First-principles data

BeTeO4 in I-4, +3.6% shear strain between [100] and [001] | HSE06@PBE | calculated band gap: 4.7 eV
HfTi3O8 in P2/m, no. 10, -1.5% isotropic strain within the (100) plane | GFN1-xTB (tight binding) | cell volume per atom: 10 Å^3/atom
ZrCuSiAs in P4/nmm, no. 129, +2% isotropic strain within the (001) plane | PBE+SOC | density of electronic states g(E) within roughly 0.2 eV on either side of the Fermi level: 0.176 states/eV per atom
SnSi3O8 in Cmmm, -1.6% uniaxial strain along [001] | DFT (LDA) | calculated band gap: 3.9 eV
Bi3SbTe6 in Pm, no. 6, +4.5% isotropic strain within the (001) plane | PBE+D3(BJ) | cell volume per atom: 34 Å^3/atom
Mn5SbO12 in C2/m, +2.4% biaxial strain in the (001) plane | PBE+D3(BJ) | largest on-site spin moment: 2.895 Bohr magnetons | avg. in-plane stress (+ = tension): 8.312 GPa
GeSiO4 in C2, no. 5, under uniaxial strain of +4.5% in the [001] direction, other dimensions fixed | HSE06@PBE | calculated band gap: 6.2 eV
HfZrN in Cmmm, -2.4% biaxial strain in the (100) plane | DFT-PBE | cell volume per atom: 15 Å^3/atom
GeSe (germanium selenide), two-dimensional crystal, +1.2% uniaxial strain along the shortest lattice vector | HSEsol | E_vac − E_VBM: 4.6 eV
Li2Mn3GaO8 in R-3m, no. 166, under 4 GPa | DFT-PBEsol | calculated band gap: 0.0 eV
B2 MgSc in Pm-3m, no. 221, under uniaxial strain of +2% in the [110] direction, other dimensions fixed | DFT (LDA) | lowest optical-branch frequency at the BZ center (negative for an imaginary mode): 262.0 cm^-1
FeCo2 in C2/m, no. 12, +1.5% isotropic strain within the (001) plane | DFT-PBEsol | lattice parameter a: 8.274 Å | length of lattice vector b: 2.501 Å | c: 6.948 Å | ρ: 8.888 g/cm3 | mean nearest-neighbor separation: 2.432 Å | shortest Fe–neighbor distance in the first coordination shell: 2.469 Å